Relaxed structures from a DFT study of interstitial Al at the Si core of the basal 30° Shockley partial in SiC (P63mc)

They can include metastable forms and reference structures, such as a clean host or a free molecule. Learned potentials proposed many of the starting structures, and made any amorphous part.

The defect in the perfect supercell (AlC448Si448, net moment 1 μB), relaxed in r2SCAN:
897
Lattice="18.6574 -20.1532 -1.5388 18.6574 20.1532 1.5388 0 0 12.3107" pbc="T T T"
Si 3.644 -2.585 -0.072
Si 17.758 -17.592 0.015
C 17.766 -15.708 0.005
Si 15.986 -15.099 0.003
Si 21.327 -15.091 0.003
C 15.989 -13.214 0.002
C 21.323 -13.209 0.002
Si 14.211 -12.589 0.001
Si 19.545 -12.58 0.002
Si 24.878 -12.586 0.002
C 14.213 -10.695 0.001
C 19.545 -10.689 0.001
C 24.876 -10.694 0.002
Si 10.659 -10.078 0.001
Si 15.989 -10.07 0.001
Si 21.323 -10.068 0.002
Si 26.654 -10.074 0.002
C 10.661 -8.19 0
C 15.991 -8.183 0.001
C 21.322 -8.182 0.002
C 26.653 -8.186 0.003
Si 7.109 -7.569 0
Si 12.437 -7.557 0
Si 17.767 -7.552 0.001
Si 23.1 -7.553 0.002
Si 28.43 -7.558 0.003
C 7.114 -5.675 -0.002
C 12.438 -5.663 0
C 17.768 -5.66 0.001
C 23.099 -5.66 0.002
C 28.43 -5.663 0.004
Si 5.334 -5.074 0.001
Si 10.66 -5.041 -0.001
Si 15.991 -5.038 0.001
Si 21.323 -5.037 0.002
Si 26.654 -5.039 0.003
Si 31.985 -5.043 0.003
C 5.384 -3.177 -0.015
C 10.663 -3.152 -0.001
C 15.991 -3.15 0.001
C 26.654 -3.151 0.003
C 31.988 -3.151 0.005
C 21.323 -3.15 0.002
Si 8.887 -2.523 -0.002
Si 14.214 -2.52 0
Si 19.546 -2.52 0.001
Si 24.877 -2.52 0.002
Si 30.21 -2.521 0.004
C 3.514 -0.63 0.011
C 8.881 -0.626 -0.001
C 14.213 -0.627 0
C 19.546 -0.627 0.001
C 24.878 -0.626 0.002
C 30.208 -0.625 0.003
C 35.53 -0.595 0.009
Si 5.33 0.009 0.007
Si 10.66 -0.002 -0.001
Si 15.991 -0.004 0.001
Si 21.323 -0.004 0.002
Si 26.654 -0.003 0.003
Si 31.983 0.001 0.004
Si 18.653 -20.126 1.546
C 15.103 -15.731 1.542
C 20.432 -15.708 1.544
Si 18.653 -15.091 1.546
C 13.325 -13.223 1.54
C 18.656 -13.208 1.542
C 23.99 -13.212 1.543
Si 16.877 -12.583 1.541
Si 22.213 -12.582 1.542
C 11.549 -10.701 1.54
C 16.879 -10.692 1.54
C 22.211 -10.691 1.541
Si 13.324 -10.074 1.54
Si 18.656 -10.068 1.54
Si 23.989 -10.07 1.541
C 7.996 -8.194 1.54
C 13.325 -8.186 1.54
C 18.656 -8.182 1.54
C 23.988 -8.184 1.541
C 29.317 -8.19 1.542
Si 9.771 -7.56 1.539
Si 15.102 -7.554 1.54
Si 20.434 -7.552 1.54
Si 25.765 -7.555 1.541
C 9.773 -5.665 1.539
C 15.102 -5.661 1.54
C 20.434 -5.659 1.54
C 25.765 -5.661 1.542
C 31.095 -5.666 1.543
Si 7.995 -5.045 1.538
Si 13.325 -5.039 1.539
Si 18.657 -5.037 1.54
Si 23.988 -5.037 1.541
Si 29.32 -5.041 1.542
C 8 -3.153 1.537
C 13.326 -3.151 1.539
C 23.988 -3.15 1.541
C 29.32 -3.151 1.542
C 18.657 -3.15 1.54
Si 6.228 -2.523 1.54
Si 11.55 -2.521 1.538
Si 16.88 -2.52 1.54
Si 22.212 -2.52 1.54
Si 27.543 -2.521 1.542
Si 32.879 -2.521 1.543
C 6.212 -0.624 1.538
C 11.548 -0.626 1.538
C 16.88 -0.627 1.54
C 22.212 -0.627 1.54
C 27.543 -0.626 1.541
C 32.871 -0.623 1.544
C 0.894 -0.341 1.531
Si 7.995 0 1.537
Si 13.325 -0.003 1.539
Si 18.657 -0.004 1.54
Si 23.989 -0.003 1.541
Si 29.319 -0.002 1.542
C 7.995 1.89 1.539
C 13.325 1.885 1.54
C 18.657 1.883 1.54
C 23.989 1.884 1.541
C 29.32 1.887 1.542
C 34.648 1.903 1.544
C 2.697 1.993 1.544
Si 9.773 2.519 1.539
Si 15.102 2.514 1.54
Si 20.434 2.513 1.54
Si 25.765 2.515 1.541
Si 31.095 2.521 1.542
Si 4.47 2.572 1.543
C 9.772 4.414 1.54
C 15.101 4.407 1.54
C 20.433 4.405 1.54
C 25.766 4.409 1.54
C 31.096 4.416 1.541
C 4.456 4.451 1.54
Si 7.998 5.043 1.54
Si 13.325 5.032 1.54
Si 18.656 5.028 1.541
Si 23.988 5.03 1.54
Si 29.318 5.037 1.541
C 7.995 6.93 1.54
C 13.323 6.919 1.54
C 18.656 6.914 1.541
C 23.989 6.917 1.54
C 29.318 6.926 1.54
Si 16.878 7.545 1.541
Si 22.211 7.544 1.54
Si 11.549 7.555 1.541
Si 27.541 7.554 1.54
C 11.547 9.449 1.541
C 16.877 9.436 1.542
C 22.213 9.435 1.539
C 27.541 9.448 1.54
Si 13.325 10.069 1.542
Si 18.656 10.056 1.541
Si 23.988 10.063 1.54
C 18.656 11.939 1.542
C 23.99 11.95 1.539
C 13.323 11.958 1.542
Si 15.102 12.584 1.544
Si 20.441 12.555 1.528
C 20.462 14.425 1.489
C 15.099 14.482 1.542
C 18.67 17.014 1.485
Si 16.892 17.651 1.54
C 18.649 -18.228 1.554
Si 20.427 -17.592 1.554
Si 34.64 0.011 1.553
Si 2.696 0.158 1.605
Si 18.697 15.067 1.594
Al 20.192 18.488 1.959
C 21.364 17.013 3.033
Si 17.763 -17.612 3.087
C 17.765 -15.72 3.084
Si 15.988 -15.104 3.082
Si 21.324 -15.097 3.083
C 15.99 -13.217 3.08
C 21.324 -13.212 3.081
Si 14.212 -12.59 3.079
Si 19.546 -12.582 3.081
Si 24.879 -12.587 3.081
C 14.214 -10.697 3.079
C 19.546 -10.69 3.079
C 24.877 -10.694 3.081
Si 10.66 -10.078 3.079
Si 15.99 -10.071 3.079
Si 21.323 -10.068 3.08
Si 26.654 -10.074 3.08
C 10.661 -8.19 3.078
C 15.991 -8.184 3.079
C 21.322 -8.182 3.08
C 26.653 -8.187 3.08
Si 7.103 -7.561 3.077
Si 12.436 -7.557 3.078
Si 17.767 -7.552 3.079
Si 23.1 -7.553 3.08
Si 28.43 -7.558 3.081
C 7.101 -5.664 3.074
C 12.437 -5.662 3.078
C 17.768 -5.66 3.079
C 23.1 -5.66 3.08
C 28.43 -5.663 3.081
Si 5.315 -5.046 3.067
Si 10.66 -5.04 3.077
Si 15.991 -5.037 3.078
Si 21.323 -5.037 3.079
Si 26.654 -5.039 3.08
Si 31.983 -5.044 3.084
C 10.662 -3.151 3.077
C 15.992 -3.15 3.078
C 26.654 -3.151 3.08
C 31.985 -3.153 3.08
C 5.322 -3.147 3.066
C 21.323 -3.15 3.079
Si 3.549 -2.503 3.059
Si 8.886 -2.521 3.075
Si 14.215 -2.52 3.078
Si 19.546 -2.52 3.079
Si 24.877 -2.52 3.08
Si 30.208 -2.521 3.08
C 3.552 -0.595 3.085
C 8.882 -0.625 3.076
C 14.214 -0.626 3.078
C 19.546 -0.627 3.079
C 24.878 -0.626 3.08
C 30.207 -0.626 3.081
C 35.541 -0.621 3.079
Si 5.337 0.012 3.082
Si 10.66 -0.002 3.077
Si 15.991 -0.004 3.078
Si 21.323 -0.004 3.079
Si 26.654 -0.003 3.08
Si 31.983 -0.001 3.083
C 5.335 1.903 3.079
C 10.659 1.887 3.078
C 15.99 1.883 3.079
C 21.323 1.883 3.079
C 26.654 1.885 3.08
C 31.984 1.89 3.081
Si 7.113 2.527 3.081
Si 12.437 2.516 3.079
Si 17.768 2.513 3.079
Si 23.1 2.514 3.079
Si 28.43 2.517 3.08
Si 33.757 2.528 3.084
C 7.11 4.421 3.08
C 12.436 4.41 3.079
C 17.767 4.405 3.079
C 23.1 4.407 3.079
C 28.431 4.412 3.079
Si 10.661 5.037 3.079
Si 15.99 5.029 3.079
Si 21.322 5.028 3.079
Si 26.654 5.034 3.079
Si 31.982 5.042 3.08
Si 5.338 5.057 3.083
C 10.66 6.925 3.08
C 15.989 6.915 3.08
C 21.323 6.914 3.079
C 26.654 6.922 3.079
Si 14.211 7.547 3.08
Si 19.545 7.543 3.08
Si 24.876 7.55 3.079
Si 8.884 7.56 3.08
Si 30.205 7.558 3.079
C 14.207 9.437 3.081
C 19.545 9.434 3.081
C 24.877 9.443 3.079
C 8.883 9.453 3.08
Si 10.661 10.075 3.08
Si 15.984 10.054 3.081
Si 21.323 10.056 3.079
Si 26.652 10.071 3.079
C 15.978 11.932 3.082
C 21.323 11.939 3.079
Si 12.438 12.592 3.081
Si 17.753 12.553 3.082
Si 23.098 12.585 3.078
C 17.723 14.422 3.091
C 23.087 14.476 3.073
Si 15.988 15.095 3.082
Si 21.255 15.068 3.068
C 16.006 17.001 3.079
Si 19.472 16.707 3.202
Si 18.653 -20.15 4.62
C 18.656 -18.258 4.62
Si 20.431 -17.622 4.62
C 15.102 -15.734 4.619
C 20.432 -15.728 4.619
Si 18.655 -15.101 4.619
C 13.326 -13.224 4.618
C 18.658 -13.214 4.619
C 23.988 -13.22 4.619
Si 16.879 -12.587 4.618
Si 22.213 -12.585 4.619
C 11.549 -10.701 4.617
C 16.88 -10.694 4.618
C 22.212 -10.692 4.619
Si 13.325 -10.075 4.617
Si 18.656 -10.068 4.618
Si 23.989 -10.071 4.619
C 7.995 -8.192 4.615
C 13.326 -8.187 4.617
C 18.656 -8.182 4.618
C 23.988 -8.184 4.619
C 29.317 -8.19 4.62
Si 9.771 -7.559 4.616
Si 15.102 -7.554 4.617
Si 20.434 -7.552 4.618
Si 25.765 -7.555 4.619
C 9.771 -5.664 4.615
C 15.103 -5.661 4.617
C 20.434 -5.659 4.618
C 25.765 -5.661 4.619
C 31.092 -5.666 4.622
Si 7.992 -5.042 4.612
Si 13.326 -5.039 4.616
Si 18.657 -5.037 4.618
Si 23.989 -5.037 4.619
Si 29.318 -5.041 4.62
C 7.994 -3.151 4.611
C 13.327 -3.151 4.616
C 23.989 -3.15 4.619
C 29.318 -3.151 4.62
C 18.657 -3.15 4.617
Si 6.216 -2.521 4.607
Si 11.551 -2.521 4.615
Si 16.88 -2.52 4.617
Si 22.212 -2.52 4.618
Si 27.542 -2.521 4.619
Si 32.865 -2.525 4.625
C 0.887 -0.621 4.617
C 6.218 -0.622 4.615
C 11.548 -0.626 4.615
C 16.88 -0.627 4.617
C 22.212 -0.627 4.618
C 27.542 -0.626 4.619
C 32.873 -0.625 4.621
Si 2.659 0.013 4.627
Si 7.997 0 4.616
Si 13.325 -0.003 4.616
Si 18.657 -0.004 4.618
Si 23.989 -0.003 4.619
Si 29.319 -0.002 4.62
Si 34.65 0.002 4.621
C 2.663 1.904 4.619
C 7.996 1.89 4.618
C 13.325 1.885 4.617
C 18.657 1.883 4.618
C 23.989 1.884 4.618
C 29.319 1.887 4.619
C 34.648 1.894 4.621
Si 4.443 2.532 4.618
Si 9.774 2.519 4.618
Si 15.102 2.514 4.618
Si 20.434 2.513 4.618
Si 25.765 2.515 4.619
Si 31.094 2.52 4.62
C 4.442 4.426 4.617
C 9.772 4.414 4.618
C 15.101 4.407 4.618
C 20.434 4.405 4.618
C 25.766 4.409 4.618
C 31.095 4.415 4.619
Si 7.998 5.042 4.619
Si 13.325 5.032 4.619
Si 18.656 5.027 4.618
Si 23.988 5.03 4.618
Si 29.318 5.037 4.618
C 7.996 6.93 4.619
C 13.323 6.918 4.619
C 18.656 6.913 4.619
C 23.989 6.917 4.618
C 29.318 6.925 4.618
Si 16.878 7.544 4.619
Si 22.212 7.544 4.618
Si 11.548 7.554 4.619
Si 27.541 7.554 4.618
C 11.546 9.448 4.619
C 16.876 9.434 4.62
C 22.212 9.436 4.619
C 27.542 9.448 4.617
Si 13.324 10.068 4.62
Si 18.655 10.054 4.622
Si 23.987 10.066 4.618
C 18.652 11.937 4.626
C 13.322 11.957 4.621
C 23.987 11.954 4.617
Si 15.101 12.582 4.62
Si 20.439 12.552 4.631
C 15.097 14.481 4.623
Si 18.643 15.013 4.64
Si 16.863 17.631 4.636
C 20.445 14.421 4.658
C 18.578 16.938 4.746
C 5.329 -3.151 6.145
Si 3.55 -2.522 6.135
Si 8.886 -2.522 6.149
C 21.315 17.001 6.131
Si 17.766 -17.625 6.154
C 17.767 -15.729 6.155
Si 15.989 -15.107 6.156
Si 21.323 -15.104 6.156
C 15.991 -13.22 6.156
C 21.323 -13.216 6.156
Si 14.213 -12.591 6.156
Si 19.547 -12.582 6.155
Si 24.878 -12.59 6.157
C 14.214 -10.697 6.156
C 19.546 -10.69 6.156
C 24.876 -10.696 6.157
Si 10.66 -10.078 6.155
Si 15.99 -10.071 6.156
Si 21.323 -10.068 6.157
Si 26.654 -10.075 6.158
C 10.661 -8.189 6.154
C 15.991 -8.184 6.156
C 21.322 -8.182 6.157
C 26.653 -8.187 6.158
Si 7.107 -7.562 6.154
Si 12.437 -7.557 6.155
Si 17.767 -7.552 6.156
Si 23.1 -7.552 6.157
Si 28.43 -7.558 6.159
C 7.108 -5.666 6.153
C 12.438 -5.662 6.154
C 17.768 -5.66 6.156
C 23.099 -5.66 6.157
C 28.43 -5.663 6.16
Si 5.331 -5.045 6.15
Si 10.661 -5.04 6.153
Si 15.991 -5.037 6.156
Si 21.323 -5.037 6.157
Si 26.654 -5.039 6.159
Si 31.98 -5.044 6.162
C 10.662 -3.151 6.152
C 15.992 -3.15 6.156
C 26.654 -3.151 6.158
C 31.976 -3.153 6.162
C 21.323 -3.15 6.157
Si 14.215 -2.52 6.155
Si 19.546 -2.52 6.157
Si 24.877 -2.52 6.158
Si 30.204 -2.521 6.16
C 3.552 -0.622 6.154
C 8.884 -0.625 6.153
C 14.213 -0.626 6.155
C 19.546 -0.627 6.157
C 24.877 -0.626 6.157
C 30.207 -0.625 6.159
C 35.538 -0.626 6.16
Si 5.33 0.002 6.154
Si 10.661 -0.002 6.155
Si 15.991 -0.004 6.156
Si 21.323 -0.004 6.157
Si 26.654 -0.003 6.158
Si 31.984 -0.001 6.159
C 5.329 1.893 6.155
C 10.66 1.886 6.156
C 15.99 1.883 6.157
C 21.323 1.883 6.157
C 26.654 1.885 6.157
C 31.983 1.889 6.159
Si 7.108 2.522 6.156
Si 12.438 2.516 6.157
Si 17.768 2.513 6.157
Si 23.1 2.513 6.157
Si 28.43 2.517 6.158
Si 33.758 2.523 6.158
C 7.107 4.417 6.157
C 12.436 4.41 6.157
C 17.767 4.405 6.157
C 23.1 4.406 6.157
C 28.43 4.412 6.157
Si 5.332 5.045 6.157
Si 10.661 5.037 6.157
Si 15.99 5.03 6.158
Si 21.322 5.028 6.157
Si 26.653 5.034 6.157
Si 31.982 5.04 6.157
C 10.66 6.924 6.158
C 15.989 6.916 6.159
C 21.323 6.914 6.158
C 26.654 6.922 6.157
Si 14.212 7.549 6.158
Si 19.545 7.542 6.158
Si 8.885 7.559 6.158
Si 24.876 7.55 6.157
Si 30.206 7.558 6.157
C 14.21 9.441 6.159
C 19.546 9.432 6.16
C 24.877 9.444 6.156
C 8.883 9.453 6.158
Si 10.66 10.075 6.158
Si 15.987 10.059 6.159
Si 21.326 10.052 6.162
Si 26.652 10.072 6.155
C 15.982 11.943 6.161
C 21.328 11.93 6.166
Si 12.437 12.592 6.159
Si 17.759 12.561 6.172
Si 23.098 12.583 6.156
C 17.747 14.438 6.189
C 23.101 14.482 6.155
Si 15.987 15.099 6.165
Si 21.322 15.094 6.154
C 15.974 16.995 6.168
Si 19.536 17.63 6.17
Si 18.649 -20.144 7.699
C 18.654 -18.252 7.698
Si 20.431 -17.617 7.69
C 15.1 -15.731 7.694
C 20.432 -15.725 7.695
Si 18.655 -15.094 7.689
C 13.325 -13.223 7.695
C 18.658 -13.21 7.692
C 23.988 -13.22 7.695
Si 16.878 -12.585 7.694
Si 22.213 -12.584 7.694
C 11.549 -10.701 7.694
C 16.879 -10.692 7.695
C 22.211 -10.692 7.695
Si 13.324 -10.074 7.694
Si 18.656 -10.068 7.695
Si 23.989 -10.071 7.695
C 7.997 -8.193 7.692
C 13.325 -8.186 7.694
C 18.656 -8.182 7.695
C 23.988 -8.184 7.696
C 29.317 -8.19 7.698
Si 9.773 -7.56 7.693
Si 15.102 -7.554 7.694
Si 20.434 -7.552 7.695
Si 25.765 -7.555 7.697
C 9.775 -5.665 7.692
C 15.103 -5.661 7.694
C 20.434 -5.659 7.696
C 25.765 -5.661 7.697
C 31.093 -5.666 7.701
Si 7.999 -5.043 7.69
Si 13.326 -5.039 7.693
Si 18.657 -5.037 7.695
Si 23.988 -5.037 7.697
Si 29.318 -5.04 7.699
C 8.001 -3.152 7.686
C 13.327 -3.151 7.693
C 23.988 -3.15 7.697
C 29.317 -3.151 7.7
C 18.657 -3.15 7.695
Si 6.227 -2.521 7.682
Si 11.551 -2.521 7.691
Si 16.88 -2.52 7.695
Si 22.212 -2.52 7.696
Si 27.542 -2.521 7.698
Si 32.869 -2.523 7.698
C 0.887 -0.627 7.706
C 6.22 -0.624 7.69
C 11.548 -0.626 7.694
C 16.88 -0.627 7.695
C 22.212 -0.627 7.696
C 27.542 -0.626 7.697
C 32.874 -0.625 7.699
Si 2.664 0.001 7.691
Si 7.997 -0.001 7.692
Si 13.325 -0.003 7.694
Si 18.657 -0.004 7.695
Si 23.989 -0.004 7.696
Si 29.319 -0.002 7.697
Si 34.649 0 7.697
C 2.663 1.893 7.696
C 7.995 1.889 7.694
C 13.325 1.884 7.695
C 18.656 1.882 7.696
C 23.989 1.884 7.696
C 29.318 1.887 7.697
C 34.648 1.892 7.697
Si 4.441 2.525 7.694
Si 9.773 2.519 7.695
Si 15.102 2.514 7.696
Si 20.434 2.512 7.696
Si 25.765 2.515 7.696
Si 31.093 2.52 7.696
C 4.441 4.42 7.695
C 9.771 4.413 7.696
C 15.101 4.407 7.696
C 20.433 4.405 7.696
C 25.766 4.409 7.696
C 31.094 4.415 7.696
Si 7.996 5.04 7.695
Si 13.325 5.033 7.696
Si 18.656 5.028 7.696
Si 23.989 5.03 7.696
Si 29.317 5.037 7.696
C 7.995 6.928 7.696
C 13.324 6.92 7.697
C 18.656 6.914 7.697
C 23.99 6.916 7.696
C 29.318 6.925 7.695
Si 16.879 7.546 7.697
Si 22.212 7.543 7.697
Si 11.549 7.555 7.697
Si 27.541 7.554 7.695
C 11.547 9.449 7.697
C 16.878 9.439 7.698
C 22.215 9.433 7.699
C 27.542 9.449 7.694
Si 13.325 10.07 7.697
Si 18.659 10.056 7.7
Si 23.988 10.066 7.695
C 18.659 11.94 7.703
C 13.322 11.958 7.699
C 23.99 11.956 7.694
Si 15.1 12.586 7.7
Si 20.434 12.578 7.694
C 15.094 14.481 7.703
C 20.432 14.478 7.694
Si 18.651 15.095 7.699
C 18.652 16.992 7.7
Si 16.875 17.625 7.697
Si 17.75 -17.582 9.212
C 17.761 -15.702 9.223
Si 15.983 -15.096 9.231
Si 21.325 -15.095 9.23
C 15.988 -13.212 9.234
C 21.324 -13.211 9.232
Si 14.211 -12.588 9.234
Si 19.545 -12.581 9.233
Si 24.878 -12.587 9.232
C 14.213 -10.695 9.234
C 19.545 -10.69 9.234
C 24.876 -10.694 9.234
Si 10.66 -10.078 9.233
Si 15.989 -10.07 9.234
Si 21.323 -10.068 9.234
Si 26.654 -10.074 9.235
C 10.661 -8.19 9.232
C 15.991 -8.184 9.233
C 21.322 -8.182 9.234
C 26.653 -8.186 9.236
Si 7.109 -7.564 9.231
Si 12.437 -7.557 9.233
Si 17.767 -7.552 9.234
Si 23.1 -7.553 9.235
Si 28.43 -7.557 9.236
C 7.113 -5.668 9.228
C 12.438 -5.663 9.232
C 17.768 -5.66 9.234
C 23.099 -5.66 9.235
C 28.429 -5.663 9.237
Si 5.336 -5.048 9.227
Si 10.662 -5.041 9.231
Si 15.991 -5.038 9.233
Si 21.323 -5.037 9.235
Si 26.654 -5.039 9.236
Si 31.986 -5.043 9.24
C 5.35 -3.154 9.218
C 10.665 -3.152 9.229
C 15.991 -3.15 9.233
C 26.653 -3.151 9.237
C 31.985 -3.152 9.239
C 21.323 -3.15 9.235
Si 3.573 -2.541 9.194
Si 8.89 -2.522 9.226
Si 14.214 -2.521 9.233
Si 19.546 -2.52 9.234
Si 24.877 -2.52 9.236
Si 30.208 -2.521 9.238
C 3.558 -0.631 9.224
C 8.88 -0.626 9.233
C 14.213 -0.627 9.233
C 19.546 -0.627 9.234
C 24.877 -0.626 9.235
C 30.208 -0.626 9.236
C 35.54 -0.625 9.242
Si 5.334 0 9.228
Si 10.659 -0.002 9.233
Si 15.991 -0.004 9.234
Si 21.323 -0.004 9.235
Si 26.654 -0.003 9.236
Si 31.983 -0.001 9.235
C 5.329 1.891 9.234
C 10.659 1.886 9.233
C 15.99 1.883 9.234
C 21.323 1.883 9.235
C 26.654 1.885 9.235
C 31.982 1.889 9.235
Si 7.108 2.522 9.232
Si 12.437 2.516 9.234
Si 17.768 2.513 9.235
Si 23.1 2.513 9.235
Si 28.43 2.517 9.236
Si 33.754 2.527 9.232
C 7.107 4.416 9.234
C 12.436 4.41 9.235
C 17.767 4.405 9.235
C 23.1 4.406 9.235
C 28.431 4.412 9.235
Si 5.332 5.046 9.233
Si 10.661 5.037 9.234
Si 15.99 5.03 9.235
Si 21.322 5.027 9.235
Si 26.654 5.034 9.235
Si 31.98 5.042 9.234
C 10.66 6.925 9.235
C 15.989 6.917 9.236
C 21.323 6.912 9.235
C 26.654 6.922 9.234
Si 19.546 7.543 9.236
Si 24.877 7.549 9.234
Si 8.885 7.559 9.235
Si 14.214 7.551 9.236
Si 30.205 7.558 9.234
C 14.212 9.445 9.236
C 19.547 9.435 9.238
C 24.879 9.443 9.233
C 8.883 9.453 9.235
Si 10.661 10.075 9.236
Si 15.99 10.066 9.237
Si 21.325 10.06 9.234
Si 26.654 10.071 9.233
C 21.325 11.948 9.232
C 15.989 11.954 9.238
Si 12.437 12.593 9.238
Si 17.767 12.578 9.237
Si 23.1 12.586 9.232
C 17.764 14.472 9.238
C 23.101 14.484 9.229
Si 15.99 15.104 9.238
Si 21.32 15.103 9.227
C 15.986 16.998 9.236
C 21.322 16.998 9.207
Si 19.546 17.624 9.213
C 18.637 -18.16 10.748
Si 2.682 0.032 10.742
C 18.639 16.974 10.728
Si 18.583 -19.996 10.779
Si 20.437 -17.586 10.767
C 15.104 -15.729 10.773
C 20.435 -15.705 10.77
Si 18.652 -15.091 10.77
C 13.325 -13.222 10.773
C 18.656 -13.209 10.772
C 23.99 -13.212 10.771
Si 16.877 -12.583 10.773
Si 22.213 -12.582 10.772
C 11.549 -10.7 10.773
C 16.879 -10.691 10.773
C 22.211 -10.691 10.773
Si 13.324 -10.073 10.773
Si 18.656 -10.068 10.773
Si 23.989 -10.07 10.773
C 7.997 -8.195 10.77
C 13.325 -8.186 10.772
C 18.656 -8.182 10.773
C 23.988 -8.184 10.774
C 29.317 -8.19 10.775
Si 9.773 -7.561 10.771
Si 15.102 -7.554 10.773
Si 20.434 -7.552 10.773
Si 25.765 -7.555 10.774
C 9.775 -5.666 10.77
C 15.103 -5.661 10.772
C 20.434 -5.659 10.773
C 25.765 -5.661 10.775
C 31.094 -5.665 10.776
Si 7.999 -5.046 10.769
Si 13.326 -5.039 10.772
Si 18.657 -5.037 10.773
Si 23.988 -5.037 10.774
Si 29.319 -5.04 10.776
C 8.009 -3.155 10.764
C 13.326 -3.151 10.771
C 23.988 -3.15 10.774
C 29.32 -3.151 10.776
C 18.657 -3.15 10.773
Si 6.242 -2.526 10.751
Si 11.55 -2.521 10.77
Si 16.88 -2.52 10.773
Si 22.212 -2.52 10.774
Si 27.543 -2.52 10.775
Si 32.877 -2.522 10.777
C 0.898 -0.629 10.813
C 6.208 -0.627 10.775
C 11.547 -0.626 10.771
C 16.88 -0.627 10.773
C 22.212 -0.627 10.774
C 27.543 -0.626 10.775
C 32.872 -0.623 10.775
Si 7.993 -0.001 10.773
Si 13.325 -0.003 10.772
Si 18.657 -0.004 10.773
Si 23.989 -0.003 10.774
Si 29.319 -0.002 10.775
Si 34.641 0.011 10.771
C 2.665 1.909 10.772
C 7.994 1.889 10.771
C 13.325 1.884 10.773
C 18.656 1.882 10.773
C 23.989 1.884 10.774
C 29.319 1.887 10.774
C 34.646 1.902 10.77
Si 4.448 2.535 10.771
Si 9.773 2.519 10.772
Si 15.102 2.514 10.773
Si 20.434 2.513 10.774
Si 25.765 2.515 10.774
Si 31.094 2.521 10.774
C 4.443 4.427 10.774
C 9.772 4.413 10.773
C 15.101 4.407 10.773
C 20.433 4.405 10.774
C 25.766 4.409 10.774
C 31.096 4.415 10.774
Si 7.998 5.041 10.772
Si 13.325 5.033 10.773
Si 18.656 5.028 10.774
Si 23.989 5.03 10.773
Si 29.318 5.037 10.774
C 7.995 6.929 10.773
C 13.324 6.921 10.774
C 18.655 6.914 10.774
C 23.99 6.917 10.773
C 29.319 6.925 10.773
Si 16.879 7.547 10.774
Si 22.212 7.543 10.772
Si 11.549 7.555 10.774
Si 27.541 7.554 10.773
C 11.548 9.45 10.774
C 16.878 9.44 10.775
C 22.215 9.434 10.77
C 27.542 9.448 10.772
Si 13.326 10.072 10.775
Si 18.657 10.06 10.775
Si 23.989 10.064 10.77
C 18.656 11.946 10.775
C 13.326 11.961 10.776
C 23.992 11.952 10.768
Si 15.105 12.59 10.778
Si 20.434 12.572 10.769
C 15.105 14.487 10.782
C 20.43 14.466 10.756
Si 18.651 15.076 10.776
Si 16.87 17.628 10.771
C 21.358 16.955 12.247
Si 19.56 17.568 12.201
C 5.329 1.9 12.313
C 10.659 1.886 12.311
C 15.99 1.883 12.312
C 21.323 1.883 12.312
C 26.654 1.885 12.313
C 31.985 1.891 12.314
Si 7.112 2.525 12.31
Si 12.437 2.516 12.311
Si 17.768 2.513 12.312
Si 23.1 2.514 12.312
Si 28.431 2.517 12.313
Si 33.758 2.53 12.313
C 7.109 4.42 12.311
C 12.436 4.41 12.312
C 17.767 4.405 12.312
C 23.1 4.407 12.312
C 28.431 4.412 12.313
Si 10.661 5.037 12.312
Si 15.99 5.03 12.312
Si 21.322 5.028 12.312
Si 26.654 5.034 12.312
Si 31.982 5.043 12.312
Si 5.338 5.058 12.309
C 10.659 6.925 12.312
C 15.989 6.917 12.312
C 21.323 6.914 12.312
C 26.654 6.922 12.312
Si 19.545 7.543 12.312
Si 24.877 7.549 12.312
Si 8.884 7.56 12.312
Si 14.213 7.551 12.313
Si 30.205 7.559 12.312
C 14.213 9.445 12.314
C 19.546 9.434 12.312
C 24.878 9.443 12.311
C 8.883 9.454 12.312
Si 10.661 10.075 12.313
Si 15.991 10.066 12.314
Si 21.326 10.052 12.307
Si 26.653 10.07 12.31
C 21.329 11.931 12.301
C 15.99 11.953 12.315
Si 12.438 12.592 12.315
Si 17.768 12.583 12.316
Si 23.104 12.574 12.308
C 17.775 14.474 12.325
C 23.117 14.468 12.303
Si 16.005 15.106 12.324
Si 21.34 15.067 12.28
C 16.001 17.005 12.319
